formula  space group  system  functional  remark  result
phosphosilicate glass with one P to eight Si (modelled as Si32P4O74)  -  one H2O molecule, at one cell's lowest site, centred 1.96 Å from the nearest atom of the undisturbed glass, closest contact H to O 1.63 Å, at rest  r2SCAN+rVV10  the glass is a bond-switching model  harmonic wavenumber of the guest with the glass held still (highest mode) 3700 cm-1; harmonic wavenumber of the guest with the glass held still (2nd highest mode) 2980 cm-1; harmonic wavenumber of the guest with the glass held still (3rd highest mode) 1570 cm-1; harmonic wavenumber of the guest with the glass held still (4th highest mode) 1050 cm-1; harmonic wavenumber of the guest with the glass held still (5th highest mode) 770 cm-1; harmonic wavenumber of the guest with the glass held still (6th highest mode) 540 cm-1
HfO2 on InGa3Zn2O8 (both amorphous)  -  model's 10 O atoms bonded to two Ga and one Zn in the amorphous InGa3Zn2O8 in a stack  PBEsol on HSE06 geometries  atoms' shifts narrowly missed their lab check; one small model of the interface  mean initial-state O 1s binding-energy shift (relative to the mean line inside the amorphous InGa3Zn2O8) -0.14 eV; lowest initial-state O 1s binding-energy shift (relative to the mean line inside the amorphous InGa3Zn2O8) -0.68 eV; highest initial-state O 1s binding-energy shift (relative to the mean line inside the amorphous InGa3Zn2O8) 0.57 eV
gaseous SbO2Br  -  name: bromodioxoantimony  binary-encounter-Bethe (BEB) theory on Hartree-Fock orbitals with an ωB97M-V threshold  not checked against measurements  peak total electron-impact ionization cross section 9.55 Å²; electron energy at the peak of the ionization cross section 78 eV
zinc-blende GeSi  -  W_Si center, neutral defect with 2 unpaired electrons, host modeled as ordered  PBEsol (partly with r2SCAN force constants) + T-matrix and Boltzmann transport  the same calculation in r2SCAN missed its lab check; leaves out scattering by the defect's spin or reorientation; from a small supercell, whose images affect the defect strongly; the real, disordered material conducts heat much less well  threshold defect concentration (lowering the lattice thermal conductivity at 300 K by 10%) 6.7e+17 cm⁻³; threshold defect concentration (lowering the lattice thermal conductivity at 300 K by 50%) 2.4e+19 cm⁻³
Ir  Fm-3m  unsupported (110) film with a thickness of 2.32 nm, made, d = 17 ML, current parallel to [1-10], T = 300 K  DFT-r2SCAN  not checked against measurements  ballistic conductance per width 46.1 G₀/nm; ballistic conductance per cross-sectional area 1.54 ×10¹⁵ S/m²; ratio to the bulk's ballistic conductance per area 0.768; ratio to the bulk's conductivity (at the same constant relaxation time) 0.584
gaseous Ti(C5Me5)F3  -  -  PBE0-D3(BJ)  -  shortest Ti-C distance (centre to ligand) 2.336 Å; longest Ti-C distance (centre to ligand) 2.352 Å; Ti-F distance (centre to ligand) 1.784 Å; intrinsic atomic orbital charge on the central Ti 1.62 e; Bader charge on the central Ti 2.25 e
pristine Mo(110)  -  ordered monolayer of the phosphonic acid C11H25O4P (R-PO(OH)2 → RPO3H* + ½ H2, R = 11-hydroxyundecyl), 4.77 × 10¹⁴ molecules/cm², 1 per cell  optB88-vdW on rev-vdW-DF2 geometries  this kind of calculation missed its lab check; such changes were mostly too negative; noisy by about 0.05 eV  change in work function on coating -2.29 eV
the gas-phase dissociative electron attachment e⁻ + TaCl(OMe) → TaCl⁻ + OCH3  -  -  CCSD(T)//ωB97X-D3(BJ)  not checked against measurements; a ground state's spin is unsure  thermochemical threshold energy at 0 K 4.31 eV
NaCu4Sb2  R-3m  crystal structure from r2SCAN  DFT-HSE06  -  product ρλ of resistivity and mean free path (constant mean free path, along a) 14.7 ×10⁻¹⁶ Ω m²; product ρλ of resistivity and mean free path (constant mean free path, along c) 1210 ×10⁻¹⁶ Ω m²; product ρλ of resistivity and mean free path (constant mean free path, from the conductivity's mean over directions) 21.9 ×10⁻¹⁶ Ω m²
clean TiO2(110) (rutile)  -  etch step *Ti + *OH + HBr(g) → *Ti-Br + H2O(g) (HBr turning OH into H2O; once the site has reacted with 1 HBr), 1.15 nm² slab cell  HSE06-D3(BJ)//r2SCAN+rVV10  not checked against measurements; sensitive to the slab's thickness  reaction energy (from the separated reactants to the separated products) 0.60 eV; reaction energy (from the separated reactants to the separated products, at the best site found) 0.15 eV; reaction energy (from the separated reactants to the adsorbed products, before desorption) -1.30 eV
As dangling bond (backed by one As, one Ga and one In) with added F near the interface of Al2O3 on As-terminated In0.5Ga0.5As(001)  -  1.3 Å from interface 2 on the In0.5Ga0.5As side, bottom As-terminated In0.5Ga0.5As(001) surface in contact with Al2O3  DFT-HSE06  one site in one model; shallow levels aren't counted; a lower structure may be missing; the passivant doesn't stay bonded at the defect; the defect moves or rebonds away from this site  stable charge with the Fermi level at the VBM of In0.5Ga0.5As -1 e; stable charge with the Fermi level at the CBM of In0.5Ga0.5As -2 e
the reaction Ru(acac)3(g) + 3/4 (CH3)3CNH2(g) → Ru(s) + 57/8 C2H4(g) + 3 CO2(g) + 3/4 HCN(g)  -  acac: acetylacetonate  rev-vdW-DF2  this method missed its lab check, putting depositions too far uphill  electronic reaction energy 6.12 eV; reaction free energy with each gas at 1 bar (200 °C) -1.40 eV; reaction free energy with each gas at 1 bar (300 °C) -2.81 eV; reaction free energy with each gas at 1 bar (400 °C) -4.21 eV
surface reaction MoO(NH)(ads) → MoO(ads) + NH(ads) on Mo/N-terminated β-Mo2N(001)  -  -  optB88-vdW//rev-vdW-DF2  this method puts whole depositions too far uphill  reaction energy (each species adsorbed separately) 0.90 eV
gas-phase reaction In(nacnac) → In + nacnac  -  nacnac: N,N'-dimethyl-2,4-pentanediiminato  PBE0-D3(BJ)  -  In-N distance to the leaving ligand in the reactant 2.258 Å; total Wiberg-Mayer bond order to the leaving ligand 1.12; Bader charge on the leaving ligand in the reactant -0.62 e; electronic dissociation energy to unrelaxed fragments 387 kJ/mol
CaF2  Fm-3m  interstitial B  DD-RSH-CAM  a lower state may be missing; the host's gap may be too wide; this method missed its lab check  transition level above valence band (-1/-3) 11.74 eV; transition level below conduction band (-1/-3) 1.60 eV
fluorine-terminated (0001) surface of α-quartz SiO2 (9.7 F atoms per nm²)  -  etch step (*O)2SiF2 + H2O(g) → (*O)SiF2(OH) + *OH (H2O breaking the Si-O back bond), A_cell = 1.44 nm²  HSE06-D3(BJ)//r2SCAN+rVV10 with a ωB97M-V cluster correction  not checked against measurements  adsorption energy before reaction (negative if bound) -0.32 eV; reaction energy (from the separated reactants to the product) -0.11 eV
gas-phase dissociative electron attachment e⁻ + Ge(O)Me2 → Ge(O)Me⁻ + CH3  -  -  ωB97M-V//ωB97X-D3(BJ)  not checked against measurements  thermochemical threshold energy at 0 K 0.77 eV
gas-phase ion-pair formation e⁻ + BMe(PH3) → B(PH3)⁺ + CH3⁻ + e⁻  -  -  CCSD(T)//ωB97X-D3(BJ)  not checked against measurements; a ground state's spin is unsure  thermochemical threshold energy at 0 K 10.17 eV
gas-phase reaction TaEt5 → TaEt4 + Et  -  -  r2SCAN-D4//PBE0-D3(BJ)  -  bond dissociation enthalpy at 298 K 206.0 kJ/mol
gas-phase reaction Ru(triaz)3 → Ru(triaz)2 + triaz  -  triaz: 1,3-diisopropyltriazenido  a collision-limit estimate on ωB97M-V//PBE0-D3(BJ)  not checked against measurements  log10 of an upper bound on the high-pressure rate constant in s⁻¹ (200 °C) -11.2; log10 of an upper bound on the high-pressure rate constant in s⁻¹ (300 °C) -5.2; log10 of an upper bound on the high-pressure rate constant in s⁻¹ (400 °C) -1.0
bare Cu(111) surface  -  RuO4 adsorbed on a full inhibitor layer of CF3COOH (bound by CF3COOH → C2O2F3* + ½ H2; 6.1 per nm²), less one molecule per cell,, at a gas pressure of 10 Pa, in a 1.48 nm² simulation cell  transition-state theory on r2SCAN+rVV10  not checked against measurements; the inhibitors move aside, over an unknown barrier; with estimated vibrations  log10 of the equilibrium fractional coverage by the intact molecule, ignoring reactions (250 °C) 0.0
interstitial O in amorphous In-Ga-Zn oxide (In:Ga:Zn = 3:1:1)  -  at a site where it rests at charge 0 as a peroxide ion, with O bonded to Ga at 1.89 Å, In at 2.23 Å, and O bonded to Zn at 2.03 Å, In at 2.24 Å, Fermi level at the conduction band minimum, against ½O2  DD-PBE0  a learned potential made the glass; not checked against measurements, and a related check on crystals missed; one site in one model  formation energy (charge 0) 0.53 eV; formation energy (charge -2) -1.05 eV
SiMe3(NHSiMe3) adsorbed on bare α-Al2O3(0001)  -  coverage 0.73 × 10¹⁴ cm⁻², molecular state  HSE06-D3//r2SCAN+rVV10  not checked against measurements  adsorption energy (negative if bound) -2.22 eV
the reaction Ni(tmeda)Cl* → Ni(tmeda)* + Cl* on Si-terminated NiSi2(111)  -  tmeda: tetramethylethylenediamine  RPBE//rev-vdW-DF2  this method puts whole depositions too far uphill  reaction energy (each species adsorbed separately) -0.53 eV